First-principles data

We ran r²SCAN+rVV10 on the etch step (*Si)2(*SiH)Si(NH2) + HF(g) + HF(g) → (*Si)(*SiH)SiF(NH2) + *SiH + HF(g) (HF breaking the Si-Si back bond, with a second HF as the proton's relay) on Si(100)-(2×1), with one NH2 and one H on each dimer, and every NH2 on the same side of the row (1.18 nm² cell) and found that its length of the new Si-F bond in the product is 1.63 Å and its length of the new Si-H bond in the product is 1.48 Å.